Calculated properties

| compound | space group | method | result |
|---|---|---|---|
| AsSeCl | P3m1 | rVV10 | elastic stiffness c13 17.34 GPa; elastic stiffness c33 39.64 GPa; elastic stiffness c44 13.62 GPa; Hill-averaged Poisson ratio 0.264 |
| Y2LiSn | P4/mmm | PBEsol | elastic stiffness c13 41.77 GPa; elastic stiffness c33 83.23 GPa; elastic stiffness c44 45.96 GPa; directionally averaged bare plasma frequency 3.292 eV; ωp (basal plane) 3.507 eV; intraband plasma frequency ωp (E ∥ c) 2.814 eV |
| ordered In0.8Ga0.2P | I-4 | LDA | elastic stiffness c13 57.98 GPa; elastic stiffness c33 107.8 GPa; elastic stiffness c44 49.49 GPa; Hill-averaged Poisson ratio 0.284; empirically estimated Vickers hardness 5.681 GPa; isotropic aggregate VP 5.109 km/s |
| CsRbSe | P4_2/mmc | PBEsol | elastic stiffness c13 9.28 GPa; elastic stiffness c33 24.50 GPa; elastic stiffness c44 4.56 GPa; Hill-averaged Poisson ratio 0.326; isotropic aggregate VP 2.457 km/s; shear sound speed (polycrystalline) 1.249 km/s |
| Au2NiGa | P4/mmm | PBEsol | elastic stiffness c13 159.5 GPa; elastic stiffness c33 188.3 GPa; elastic stiffness c44 61.49 GPa; Hill-averaged Poisson ratio 0.402; isotropic aggregate VP 3.825 km/s; shear sound speed (polycrystalline) 1.546 km/s |
| CdHfN2 | I41/amd | WC | elastic stiffness c13 134.5 GPa; elastic stiffness c33 210.3 GPa; elastic stiffness c44 102.5 GPa; Hill-averaged Poisson ratio 0.292; isotropic aggregate VP 5.458 km/s; shear sound speed (polycrystalline) 2.960 km/s |
| Y5Co4Cu | P4/mmm | PBEsol | elastic stiffness c13 59.01 GPa; elastic stiffness c33 164.2 GPa; elastic stiffness c44 36.90 GPa; largest local magnetic moment (spin contribution) 0.586 μ_B; Hill-averaged Poisson ratio 0.297; isotropic aggregate VP 4.668 km/s |
| RbIrS2 | R-3m | optB88-vdW | elastic stiffness c13 44.14 GPa; elastic stiffness c33 95.46 GPa; elastic stiffness c44 40.15 GPa; Hill-averaged Poisson ratio 0.260; isotropic aggregate VP 4.470 km/s; shear sound speed (polycrystalline) 2.545 km/s |